DFT results

Mg4TeSSe2 (space group #121) / HSE06 hybrid DFT (remark: doubtful: it includes the strain energy of another functional's geometry) / excess enthalpy over a mechanical mixture of P-4m2 Mg2SSe and P-4m2 Mg2TeSe 2.420 meV per atom
CuSbPCl (space group #156), 2D sheet, layer number N = 1 / PBE+D3(BJ) / energy of cleavage 0.61 J/m2